- Sn4SI6 (C2/m): r2SCAN+rVV10 shifted to the HSE06 gap long-wavelength limit of the optical refractive index n∞ 2.81, high-frequency dielectric constant 7.88, RI at 589 nm 3.21, optical anisotropy Δn in the long-wavelength limit 0.142, Δn at 589 nm 0.218, lowest photon energy with direct absorption coefficient α_dir ≥ 1 μm⁻¹ 2.43 eV
- In₁₀SnS₁₄ (Pm, monoclinic): DFT-r2SCAN splitting of the top two valence bands 0.08 eV